HSE06 on r2SCAN geometries gives a Zn atom (with a share of the trapped electrons; neighbours O at 2.01 and 2.12 Å; nearest metal Zn at 2.44 Å; 1.78 Å from the defect) at an O vacancy (charge 0; the missing O was bonded to 1 Ga and 2 Zn; nearest metals Zn at 1.8 Å, Zn at 2.4 Å, Ga at 3.5 Å, Zn at 3.6 Å and Zn at 3.6 Å) in a-InGaZnO4 (remark: such values missed their lab check; a learned potential made the glass; it may ionize in a larger cell; includes a lasting rearrangement of the glass) a ⁶⁷Zn NMR quadrupolar coupling parameter C_Q of 36.1 MHz and an asymmetry η_Q of the quadrupole coupling tensor of 0.76.
rev-vdW-DF2 predicts that SiHN(CH3)2 surface species on a CoSi2(111) slab with silicon termination has a shortest N–Si bond length between adsorbate and surface of 2.04 Å, a shortest Si–Co bond length between adsorbate and surface of 2.20 Å, a shortest Si-Si bond length at the adsorbate/surface interface of 2.37 Å, a longest C-N bond length in the adsorbate of 1.49 Å, a d_N–Si of the adsorbed species of 1.87 Å and a d_Si–H of the adsorbed species of 1.50 Å.
transition-state theory on optB88-vdW//r2SCAN+rVV10 predicts that iodoethane adsorbed on a-Al2O3 with an OH site density of 7.2 sites/nm² (supercell area of 1.11 nm²) (remark: not checked against measurements; one patch of a glass that a learned potential made; the slab has a lower form) has an Arrhenius activation energy E_a,des for desorption of the intact molecule, T = 250 °C of 0.65 eV, a log10 of the rate constant for non-dissociative desorption in s⁻¹ at 150 °C of 8.7, a log10 of the rate constant for non-dissociative desorption in s⁻¹ at 250 °C of 10.2, a log10 of the rate constant for non-dissociative desorption in s⁻¹ at 350 °C of 11.2 and a log10 of the rate constant for non-dissociative desorption in s⁻¹ at 450 °C of 11.9.
r2SCAN+rVV10 gives a free-standing (110) film of 4 cation layers cut from tetragonal (P42/nmc) HfO2 (indexed on a 3.6 × 3.6 × 5.2 Å cell, in-plane lattice relaxed, with areas as cut, bare, held to its symmetry) (remark: not checked against measurements; keeps its phase only while its symmetry is held; the k-mesh can miss a band edge) a depth of the bulk conduction band minimum below the mean vacuum level of the two faces of 3.27 eV.
r²SCAN predicts that uncoated, contaminant-free fcc Rh(211) with an atomically flat surface ((1×1) surface cell) (remark: not checked against measurements) has an interband reflection fraction for electrons of 0.41.
r2SCAN+rVV10 gives a freestanding rutile-type SnO2 (P42/mnm) nanosheet with (100) faces and a thickness of 6 cation layers (2 by 1 cell, top and bottom faces each with 2 × (O removed, NH put in its place) per 30 Å² cell) (remark: not checked against measurements; sensitive to the arrangement of H) an average bond length d_avg in cation layer 1 counted from the side where the vacuum level is higher of 2.073 Å, an average bond length d_avg in cation layer 2 counted from the side where the vacuum level is higher of 2.072 Å, an average bond length d_avg in cation layer 3 counted from the side where the vacuum level is higher of 2.062 Å, an average bond length d_avg in cation layer 4 counted from the side where the vacuum level is higher of 2.062 Å, an average bond length d_avg in cation layer 5 counted from the side where the vacuum level is higher of 2.069 Å and an average bond length d_avg in cation layer 6 counted from the side where the vacuum level is higher of 2.069 Å.
B2GP-PLYP-D3(BJ)//ωB97X-D3(BJ) predicts that Cl atom loss from gaseous BCl3 to form BCl2 (remark: not checked against measurements) has a BDE(0 K) of 5.01 eV.
LDA gives wurtzite Al0.67Sc0.33N with Zn on 2.08% of the cation sites and O on 2.08% of the anion sites (stress-free, one quasi-random Al31Sc16ZnN47O cell) (remark: the same calculation in r2SCAN+rVV10 missed its lab check) a kt² of 30.5 %.
r²SCAN predicts that diffusion of chlorine along the Σ3 (111)[1-10] symmetrical tilt grain boundary in body-centered cubic molybdenum (remark: this method missed its lab check) has a segregation energy referenced to the solute's lowest-energy site in bulk Mo (negative values favor segregation) of -1.93 eV.
HSE06 on r2SCAN geometries predicts that an O atom (bonded to 3 In; 2.89 Å from the defect) at interstitial H (charge -1; as H on metal; nearest metals In at 1.8 Å, Ga at 1.9 Å, Zn at 3.3 Å, In at 3.4 Å and In at 3.4 Å) in a-InGaZnO (In:Ga:Zn = 2:2:1) (remark: such values missed their lab check; a learned potential made the glass; usually not the lowest form at this charge; includes a lasting rearrangement of the glass) has a ¹⁷O quadrupolar coupling constant C_Q of 4.11 MHz.
r²SCAN gives a tantalum interstitial defect in 4H-silicon carbide (4H polytype, charge -1, atom: C with 4 Si at 1.86 to 2.03 Å and 1 Ta at 2.37 Å, 2.4 Å from the defect) a ground-state partial charge on carbon from Bader analysis of -2.58 e and a change in C Bader charge relative to the perfect crystal of 0.15 e.
r²SCAN gives a Zn atom (bonded to 4 O; 3.02 Å from the defect) at interstitial H (charge +1; as a hydroxyl; nearest metals Zn at 2.4 Å, Zn at 2.4 Å, Zn at 2.5 Å, Zn at 2.9 Å and Zn at 2.9 Å) in non-crystalline In-Zn oxide of metal composition In:Zn = 1:3 (remark: not checked against measurements; a learned potential made the glass; without the cell's charged background, about 0.2 eV higher per unit of positive charge; with the core hole its sign may differ) a Zn 1s BE shift (initial state only) vs. mean Zn BE of the defect-free film of 0.43 eV and a Zn 1s binding energy shift without final-state effects, relative to the same atom in the absence of the defect of 0.09 eV.